Computed values

Pb5SSe2Te2 (R3m)
functional: r2SCAN meta-GGA
mass per unit volume: 7.954 g/cm³
mean nearest-neighbour (NN) spacing: 3.111 Å
lattice constant a: 4.440 Å
lattice constant c: 54.34 Å
avg. 1NN shell distance (Pb site): 3.144 Å

PtRhLu (Imma)
functional: r2SCAN meta-GGA
mass per unit volume: 14.94 g/cm³
mean nearest-neighbour (NN) spacing: 2.794 Å
lattice constant a: 5.274 Å
b-axis lattice constant: 5.314 Å
lattice constant c: 7.506 Å
average nearest-neighbor distance at the 16-coordinate Lu site: 3.141 Å

K2OsZnC6N6 (Fm-3m)
functional: r2SCAN meta-GGA
mass per unit volume: 2.734 g/cm³
mean nearest-neighbour (NN) spacing: 1.610 Å
lattice constant a: 10.60 Å
average nearest-neighbor distance at the 24-coordinate K site: 3.793 Å

Ga4Ti2Sc (I4/mmm)
functional: r2SCAN meta-GGA
mass per unit volume: 5.950 g/cm³
mean nearest-neighbour (NN) spacing: 2.671 Å
lattice constant a: 6.572 Å
lattice constant c: 5.422 Å
average nearest-neighbor distance at the 4-coordinate Sc site: 2.795 Å